formula & space group & functional & result \\
\hline
ScSe2 & C2/m & the study of doping limits (r²SCAN, against HSE06's band edges) & n-type pinning energy below the CBM 0.05 eV \\
GeSi3 & R-3m & HSE06 hybrid DFT & mean atomic volume 21 Å^3/atom \\
Y6ZnS4 & Cmcm & r2SCAN meta-GGA & crystallographic density Dx 4.77 g/cm³; decomposition energy (negative if stable) -8 meV per atom; cohesive energy of the solid 5.21 eV atom⁻¹; N(EF) 0.56 per eV per atom \\
CsHgCl3 & P32 & r²SCAN+rVV10 & calculated energy gap 1.5 eV \\